Simulation summary

Crystal & Case & Functional & Remark & Result \\
\hline
(OH + H)/Si$_{0.5}$Ge$_{0.5}$(100) (one Si–OH and one Ge–H per dimer, alternate sides of the row) & etch step (*Ge)2(*GeH)Si(OH) + HF(g) → (*Ge)2SiF(OH) + *GeH2 (HF breaking the Si-Ge dimer bond), at the silicon atom that originally has one 1.66 Å Si-O bond and 2.39, 2.39 and 2.46 Å Si-Ge bonds, losing the 2.46 Å bond, 1.22 nm² per cell & r²SCAN+rVV10 & its k-points omit Γ, so the gap may be too wide; one random arrangement of the alloy & slab HOMO energy vs. vacuum before the reaction step -4.72 eV; pre-reaction lowest unoccupied energy level of the slab with respect to vacuum -3.24 eV \\
bare Cu2O(111) & reaction ZnEt2 → ZnEt* + Et* (dissociative adsorption), 1.24 nm² supercell & r²SCAN+rVV10 & the reference surface relaxed to a lower form & slab HOMO energy vs. vacuum before reaction -5.05 eV; lowest unoccupied energy level of the starting slab with respect to vacuum -4.19 eV; change in outward dipole moment per cell from the initial surface to the transition state 0.46 e Å \\
non-crystalline InGaZnO$_4$ with an adsorbate-free surface & reaction N2H4 → NHNH2* + H* (dissociative adsorption), 1.16 nm² supercell & r²SCAN+rVV10 & one patch of a glass that a learned potential made & slab HOMO energy vs. vacuum before reaction -7.25 eV; lowest unoccupied energy level of the starting slab with respect to vacuum -5.33 eV; change in outward dipole moment per cell from the initial surface to the transition state 0.72 e Å \\
non-crystalline HfO$_2$ bearing 6.7 surface OH groups per nm² & reaction O-H* + HfCp(NMe2)3 → O-Hf(C5H5)(NMe2)2* + HNMe2 (first ligand exchange), 1.19 nm² supercell & r²SCAN+rVV10 & one patch of a glass that a learned potential made & slab HOMO energy vs. vacuum before reaction -5.68 eV; lowest unoccupied energy level of the starting slab with respect to vacuum -1.43 eV; vacuum-aligned highest occupied eigenvalue of the slab in the final state without any gas-phase product -4.52 eV; lowest unoccupied energy level of the product slab with respect to vacuum, without any gaseous by-product -1.83 eV \\
bare GaSb(110) & etch step HF(g) → F (on 1 Ga) + H (on 1 Sb) (HF splitting its H-F bond, starting over Ga and Sb), 1.58 nm² cell & r²SCAN+rVV10 & its k-points omit Γ, so the gap may be too wide & slab HOMO energy vs. vacuum before the reaction step -5.12 eV; pre-reaction lowest unoccupied energy level of the slab with respect to vacuum -3.78 eV \\
α-cristobalite SiO2(101) with 4.9 single silanols per nm² & reaction O-H* + ZnMe2 → O-ZnMe* + CH4 (first ligand exchange), 1.63 nm² cell & r²SCAN+rVV10 & - & slab HOMO energy vs. vacuum before reaction -8.31 eV; lowest unoccupied energy level of the starting slab with respect to vacuum -1.59 eV; change in outward dipole moment per cell from the initial surface to the transition state 0.18 e Å \\
clean AlN(11-20) & reaction C3H8(g) → CH(CH3)2* + H* (dissociative adsorption; CH(CH3)2 goes to the Al atom and H to the N atom) at two bonded surface atoms (bare Al and bare N), 1.07 nm² cell & r²SCAN+rVV10 & its k-points omit Γ, so the gap may be too wide & slab HOMO energy vs. vacuum before reaction -6.06 eV; lowest unoccupied energy level of the starting slab with respect to vacuum -2.03 eV \\
bixbyite-phase In$_2$O$_3$(111) after hydroxylation, with 3.4 μ-OH per nm² & etch step HBr(g) → Br (held as an anion, near the surface but with no covalent bond to it) + H (on 1 O) (HBr splitting its H-Br bond, starting over In and O), 1.78 nm² surface cell & r²SCAN+rVV10 & - & slab HOMO energy vs. vacuum before the reaction step -5.78 eV; pre-reaction lowest unoccupied energy level of the slab with respect to vacuum -4.04 eV; outward supercell dipole with surface-bound products minus that of the starting surface -0.84 e Å \\
H-Ge(110) surface with each top Ge atom singly terminated & etch step (*Ge)(*GeH)2GeH + Br2(g) → (*Ge)(*GeH)GeHBr + *GeHBr (Br2 breaking the Ge-Ge chain bond), 1.36 nm² surface cell & r²SCAN+rVV10 & its k-points omit Γ, so the gap may be too wide & slab HOMO energy vs. vacuum before the reaction step -4.97 eV; pre-reaction lowest unoccupied energy level of the slab with respect to vacuum -2.84 eV; vacuum-aligned highest occupied level of the product slab, free of gaseous products -5.34 eV; vacuum-aligned lowest unoccupied level of the product slab, free of gaseous products -3.45 eV \\
(0001)-oriented β-Si$_3$N$_4$ covered by OH and NH species at respective areal densities of 6.0 and 6.0 per nm² & etch step (*N)SiF3 + HF(g) → *NH + SiF4(g) (HF breaking the last Si-N back bond, with a neighbouring group of the surface as the proton's relay; once the site has reacted with 2 HF), 1.50 nm² surface cell & r²SCAN+rVV10 & one edge is a state of the slab's back; the surface is metastable, as it has a lower form & slab HOMO energy vs. vacuum before the reaction step -6.47 eV; pre-reaction lowest unoccupied energy level of the slab with respect to vacuum -1.86 eV; vacuum-aligned highest occupied level of the product slab, free of gaseous products -5.89 eV; vacuum-aligned lowest unoccupied level of the product slab, free of gaseous products -1.25 eV \\
fluorinated monoclinic ZrO2(001), with 7.5 bridging F per nm² & etch step HCl(g) → Cl (on 1 Zr) + H (on 1 O) (HCl splitting its H-Cl bond, starting over Zr and O), 1.07 nm² surface cell & r²SCAN+rVV10 & - & slab HOMO energy vs. vacuum before the reaction step -8.13 eV; pre-reaction lowest unoccupied energy level of the slab with respect to vacuum -3.71 eV; outward supercell dipole with surface-bound products minus that of the starting surface -0.16 e Å \\
Si$_2$N$_2$O (amorphous, surface groups per nm²: 1.7 NH$_2$, 3.4 OH, 3.4 NH) & etch step (*NH)(*O)Si(OH)2 + H2O(g) + H2O(g) → (*O)Si(OH)3 + *NH2 + H2O(g) (H2O breaking the Si-N back bond, with a second H2O as the proton's relay; once the site has reacted with 1 H2O), initial d(Si-O) = 1.62, 1.63, 1.66 Å and d(Si-N) = 1.71 Å at the reacting Si, 1.71 Å bond broken, cell area 1.18 nm² & r²SCAN+rVV10 & one patch of a glass that a learned potential made; one site of one small amorphous model; the surface is metastable, as it has a lower form & slab HOMO energy vs. vacuum before the reaction step -5.32 eV; pre-reaction lowest unoccupied energy level of the slab with respect to vacuum -0.93 eV \\